Simulation summary

Task: estimate the PET-OMat-S (machine-learned potential) result for Fe6MnPt [#65].
Answer: heat of formation 0.00 eV atom⁻¹

Task: estimate the LAK result for GeSb2Se4 [#119] (remark: doubtful: it includes the strain energy of another functional's geometry).
Answer: heat of formation -0.03 eV atom⁻¹

Q: What does PET-MAD-S 1.6 (machine-learned potential) give for I2P2PbSb2 [#160]?
A: The heat of formation is 0.08 eV atom⁻¹.

Q: What does LAK give for Br6GeK2 [#225] (remark: doubtful: it includes the strain energy of another functional's geometry)?
A: The heat of formation is -1.35 eV atom⁻¹.

Task: estimate the DFT (PBEsol) result for Cs2AuGaCl6 [Fm-3m].
Answer: heat of formation -1.32 eV atom⁻¹

Task: estimate the PET-MAD-S 1.6 (machine-learned potential) result for AsGeLaPt2 [#25].
Answer: heat of formation -1.03 eV atom⁻¹

Q: What does PBE+U give for FeGd3O6 [#36]?
A: The heat of formation is -3.33 eV atom⁻¹.

Task: estimate the DFT (PBE) result for Al2AsGaSb2 [#156].
Answer: heat of formation -0.24 eV atom⁻¹